fcc Pt(110)/marcasite-type OsSb2(110) stack | r²SCAN+rVV10 (remark: this method failed a lab check: work of separation) | work of separation per unit area: 3.32 J/m^2
cubic Na2S(110)/tetragonal SnO2(100) interface | r²SCAN+rVV10 with HSE06 band edges | VBO (Na2S relative to SnO2): 0.765 eV | CBO (Na2S relative to SnO2): 1.50 eV
InAs(100) contacted by NiSi2 | r²SCAN with HSE06 band edges (remark: this method failed a lab check: a barrier's change between two contacts on one III–V crystal; this method failed a lab check: a barrier's change between two nitrides or other such compounds on Si or Ge) | electron injection barrier: -0.466 eV | hole injection barrier: 0.715 eV
fcc Cu(100)/2H-AgAlO2(10-10) stack | r²SCAN+rVV10 | smallest cross-interface atomic separation: 1.91 Å | interface dipole Δ: -0.241 eV
tetragonal RbN3(101)/tetragonal YPO4(110) interface | r²SCAN+rVV10 with HSE06 band edges | VBO (RbN3 relative to YPO4): 2.04 eV | CBO (RbN3 relative to YPO4): -0.270 eV
junction between In0.25Al0.1875Ga0.5625As and In0.1875Al0.25Ga0.5625As0.75Sb0.25, coherently strained to (001)-oriented GaAs | HSE06 with spin–orbit coupling | CBO (In0.1875Al0.25Ga0.5625As0.75Sb0.25 relative to In0.25Al0.1875Ga0.5625As): 0.161 eV | VBO (In0.25Al0.1875Ga0.5625As relative to In0.1875Al0.25Ga0.5625As0.75Sb0.25): -0.341 eV | theoretical band gap Eg of In0.25Al0.1875Ga0.5625As: 1.26 eV | theoretical band gap Eg of In0.1875Al0.25Ga0.5625As0.75Sb0.25: 1.08 eV
hcp Os(0001) contact to cubic BaSe(100) | r²SCAN+rVV10 with HSE06 band edges (remark: this method failed a lab check: a barrier's change between two metals on one substrate) | electron injection barrier: 0.278 eV | hole injection barrier: 2.39 eV
P-6m2 WC(10-10) on P-3m1 La2O3(01-11), fit 3 | r²SCAN+rVV10 (remark: this method failed a lab check: work of separation) | work of separation per unit area: 1.40 J/m^2
orthorhombic Cu2GeTe3(010)/cubic TiN(100) stack | r²SCAN+rVV10 | work of separation per unit area: 0.746 J/m^2 | smallest cross-interface atomic separation: 2.01 Å | Φ(Cu2GeTe3) − Φ(TiN): 2.00 eV
L12 AlPt3 | r2SCAN | mass density: 17.28 g/cc | energy above the convex hull of competing phases: 17 meV atom⁻¹ | cohesive energy per atom: 5.88 eV per atom | DOS at EF: 0.69 per eV per atom; vs experimental value: AlPt3 (phase not stated): density = 17.453 g/cm³ (X-ray)
junction between GaAsSb (50% Sb) and Al0.3125Ga0.6875As0.75Sb0.25, coherently strained to (001)-oriented InP | HSE06 with spin–orbit coupling | CBO (Al0.3125Ga0.6875As0.75Sb0.25 relative to GaAs0.5Sb0.5): 0.0797 eV | VBO (GaAs0.5Sb0.5 relative to Al0.3125Ga0.6875As0.75Sb0.25): 0.228 eV | theoretical band gap Eg of GaAs0.5Sb0.5: 0.741 eV | theoretical band gap Eg of Al0.3125Ga0.6875As0.75Sb0.25: 1.05 eV
rhombohedral Ca2PI(0001)/hexagonal Si3N4(10-10) interface | r²SCAN+rVV10 with HSE06 band edges | VBO (Ca2PI relative to Si3N4): 0.130 eV | CBO (Ca2PI relative to Si3N4): -3.34 eV
I4/mcm Fe2B(101) on P63/mmc La(0001) | r²SCAN+rVV10 | work of separation per unit area: 2.94 J/m^2 | smallest cross-interface atomic separation: 2.56 Å | Φ(Fe2B) − Φ(La): 0.859 eV
Fm-3m Pd(110) on P63/mmc AgAlO2(10-10) | r²SCAN+rVV10 | smallest cross-interface atomic separation: 2.11 Å | interface dipole Δ: 0.198 eV
Tc/a-ZrO2 | r2SCAN (remark: a learned potential made the glass; this method failed a lab check: effective work function on HfO₂) | metal gate effective work function: 4.25 eV
cubic SrF2(111)/rhombohedral Al2O3(01-12) interface, fit 2 | r²SCAN+rVV10 with HSE06 band edges | VBO (SrF2 relative to Al2O3): -2.82 eV | CBO (SrF2 relative to Al2O3): -1.94 eV
ThY3N4 [Cmmm] | r2SCAN | G: 113 GPa | Young's modulus (Y): 277 GPa
fcc Pt(111)/rhombohedral B13C2(0001) stack, fit 2 | r²SCAN+rVV10 | work of separation per unit area: 4.47 J/m^2 | smallest cross-interface atomic separation: 2.02 Å | Φ(Pt) − Φ(B13C2): 0.583 eV
tetragonal Nb5Te4(110)/fcc Au(111) stack | r²SCAN+rVV10 | work of separation per unit area: 1.21 J/m^2 | smallest cross-interface atomic separation: 2.73 Å | Φ(Nb5Te4) − Φ(Au): -1.38 eV
cubic NiMnSb(100) contact to tetragonal SnF4(001) | r²SCAN+rVV10 with HSE06 band edges (remark: this method failed a lab check: a barrier's change between two metals on one substrate) | electron injection barrier: -0.0212 eV | hole injection barrier: 5.56 eV
tetragonal InGaAs2(100) [zincblende (110)]/half-Heusler VFeSb(110) interface | r²SCAN+rVV10 with HSE06 band edges | VBO (InGaAs2 relative to VFeSb): -0.231 eV | CBO (InGaAs2 relative to VFeSb): -1.12 eV
SiGe(100) contacted by Ca | r2SCAN | specific interfacial energy: -0.961 J/m^2
cubic Ba2MgWO6(110)/cubic SrTiO3(110) stack, fit 2 | r²SCAN+rVV10 | work of separation per unit area: 0.909 J/m^2 | smallest cross-interface atomic separation: 2.16 Å | interface dipole Δ: -0.590 eV
AlZnAsS [R3m] | r2SCAN | theoretical E_gap: 1.8 eV